Computed values

- wurtzite AlN (P63mc), Ge on Al's site next to S on N's site, charge +1, spin 1/2, about Cs symmetry, nucleus: Al with 4 N at 1.87 to 1.90 Å, 3.21 Å from the atom with the most spin, mean of 2 alike: HSE06 (remark: this charge is never the stable one) ²⁷Al quadrupolar coupling constant -1.79 MHz, EFG asymmetry parameter η 0.52, Voronoi spin population of the atom 0.009 electrons, l = 0 projected spin population in the atom's PAW sphere 0.001 electrons, spin-up minus spin-down p occupation in the atom's PAW sphere 0.002 electrons, d-projected spin magnetization within the atom's PAW sphere 0.002 electrons
- wurtzite GaN (P63mc), Cd on Ga's site next to Si on Ga's site, charge 0, C1 symmetry, local vibrational mode: the highest of 10 found about its light atoms, mainly a stretch of N-Si: r2SCAN (remark: the defect has a further local mode, which wasn't calculated) harmonic vibrational frequency shift on substituting ³⁰Si for the defect's ²⁸Si -6.5 cm^-1, change in harmonic vibrational frequency upon ¹⁵N labeling of one ¹⁴N located 1.73 Å from the Si of the defect -20.0 cm^-1
- beta-Ga2O3 (C2/m, no. 12), Zr-vacancy pair (Zr_Ga–V_Ga), charge -2, on the Ga site with 4 O at 1.84 to 1.87 Å, atom: Zr with 6 O at 2.05 to 2.09 Å, part of the defect: r2SCAN ΔSCF (remark: such values missed their lab check, which had only other elements) ΔEB(Zr 3d) relative to Zr_Ga (q = +1) -1.72 eV, Zr 3d BE shift due to initial-state effects, relative to the Zr-on-Ga defect at q = +1 -1.76 eV, final-state relaxation contribution to the Zr 3d BE shift (reference: Zr on the Ga sublattice at charge +1) 0.04 eV
- As_Se in free-standing monolayer 1T-SnSe2: rev-vdW-DF2 (remark: not checked against measurements) neutral defect formation energy (solid arsenic and solid selenium references) 1.66 eV
- NbP (I41md, no. 109), isolated [110] nanowire with a diameter of 1.58 nm, made, 58 atoms per unit cell, composition Nb29P29: r2SCAN (remark: not checked against measurements; partly reconstructed from the ideal cut; magnetic here, unlike the bulk, perhaps spuriously) energy ΔE above the bulk crystalline phase (T = 0 K) 0.568 eV/atom, excess energy per unit nominal surface area at 0 K 2.24 J/m2
- elementary step CuI* → Cu* + I* on the Al-terminated θ-CuAl2(001) surface pre-covered with 21.9 Cu per nm², lateral cell area: 1.46 nm²: optB88-vdW//rev-vdW-DF2 (remark: the same calculation in rev-vdW-DF2 missed its lab check on clean surfaces' barriers; the layer has a lower arrangement that the search missed; the barrier may be far too high, as the path may not begin at the reactant's lowest pose; the surface itself rearranges; counts from the reactant's rearranged layer; the top may be too high, as its layer is in a higher form than the reactant's; the layer is metastable; the top lies below the separated reactants or products) ETS relative to the gas-phase reactant -2.61 eV, coverage-induced shift of the transition-state energy from its clean-surface value, both relative to the gas phase 0.29 eV
- Ge(100)-(2×1) with one OH and one H on each dimer, all OH on the same side of the dimer row, after replacing 2.3 OH per nm² by Cl, A = 1.28 nm² per surface cell: r2SCAN+rVV10 back bonds broken per computational cell 0
- pristine NiSi(010) in the Pnma setting with b as the smallest lattice parameter, surface Si atom (bonded to 4 Ni and Si, and to Hf and I of the adsorbate; 0.1 Å below the adsorbate-free surface's top heavy atom) beside intact adsorbed HfI4, adsorption density 0.89 nm⁻²: r2SCAN on r2SCAN+rVV10 geometries (remark: the thin slab distorts; the surface is metastable, as it has a lower form; partly dissociated, with a bond stretched by over 18%; at best metastable, as a reacted form is lower) ground-state Bader charge of Si 0.23 e, Bader charge on Si in the core-hole state, including the charge of the hole -0.50 e
- α-cristobalite SiO2(101) with 4.9 single silanols per nm², band of the O-H stretch of weakly hydrogen-bonded OH bonded to Si (the higher in wavenumber of 2 such; 2 modes per cell) at the reacting site before the step O-SiMe3* + Si2Cl6 → O-Si(SiCl3)Cl2* + SiMe3Cl (earlier: SiMe3(NMe2) binds at O-H and loses NMe2 as HNMe2; SiCl3 = trichlorosilyl), 1.6 nm² cell: r2SCAN+rVV10 (remark: not checked against measurements) IR intensity per cell with the field normal to the surface 1.6 km/mol
- amorphous phase of ZrSiO4, one Kr atom, at one cell's bottleneck, in a ring of 2 Zr, 4 Si and 6 O atoms, centred 1.66 Å from the nearest atom of the undisturbed glass, closest contact Kr to O 2.57 Å: r2SCAN on r2SCAN+rVV10 geometries (remark: not checked against measurements; a learned potential made the glass; bonds of the glass change) activation energy of permeability (peak of the lowest-barrier path across the glass, gas-phase reference) 4.70 eV, diffusion activation energy ED (maximum along the most favourable pathway through the glass, measured from the most stable site) 3.50 eV
- baddeleyite (ZrO2), Tc incorporated on the Zr sublattice, total spin moment of 2 μB in the -3 charge state and 1 μB in the -4 charge state, with a metastable structure in the -4 charge state: HISS (remark: one charge is never the lowest (negative U); the spin is unsure; a lower electronic state was found; one charge would lose its carrier to a band; such values missed their lab check) vertical photoionization energy for electron emission from charge state -4 1.36 eV
- substitutional S_Si at the coincidence boundary between B20 CoSi (001) and bcc Ta (110), Si site, d = 1.2 Å from interface, 1.15 nm²/solute atom, surface cells 6:15, twist θ = 1°, ε(Ta) = 2.7% and -3.2%: r2SCAN (remark: not checked against measurements; an idealized interface, with no sites tried inside the Ta; r2SCAN probably overstates its magnetism; the host has moments that may be an artifact; the interface was relaxed in a higher electronic state) energy change on moving the solute from a substitutional site in bulk CoSi to the segregation site -1.63 eV